[PBE+D3(BJ)] ZrSeTe (space group Pm): avg. NN distance at the Zr site (8 neighbors) = 3.031 Å